Calculated properties

triclinic ordered WOI1.5Br2.5 (No. 1)
functional: LDA
remark: doubtful: it includes the strain energy of another functional's geometry
formation energy: -1.17 eV/atom

tetragonal ordered In0.5Al0.5Ge (No. 123)
functional: PET-OMAD-S (machine-learned potential)
remark: doubtful: it relaxed to a cell whose proportions differ from the given one's by over 8%
formation energy: 0.14 eV/atom

trigonal SrLa intermetallic (No. 164)
functional: PBEsol
formation energy: 0.10 eV/atom

trigonal barium aluminum zirconium oxide BaAl2ZrO6 (No. 164)
functional: r2SCAN
formation energy: -3.08 eV/atom

orthorhombic zirconium niobium nitride Zr3NbN2 (No. 38)
functional: MS-PBEl
remark: doubtful: it includes the strain energy of another functional's geometry
formation energy: -1.12 eV/atom

cubic barium scandium gold oxide Ba2ScAuO6 (No. 225)
functional: PBEsol
formation energy: -2.19 eV/atom

tetragonal yttrium zinc germanide Y4ZnGe3 (No. 123)
functional: HSE06
remark: doubtful: it includes the strain energy of another functional's geometry
formation energy: -0.62 eV/atom

Hf2TiNbGe2 (P-4m2)
functional: PBEsol
formation energy: -0.72 eV/atom

TaNb5N6 (P-62m)
functional: HSE06
formation energy: -1.26 eV/atom

triclinic titanium gold chloride TiAuCl6 (No. 2)
functional: HSE06+D3(BJ)
formation energy: -1.12 eV/atom

trigonal Y2ZnGa3 intermetallic (No. 156)
functional: r2SCAN+SOC
formation energy: -0.70 eV/atom

tetragonal HfIn2Al intermetallic (No. 119)
functional: AM05
formation energy: -0.17 eV/atom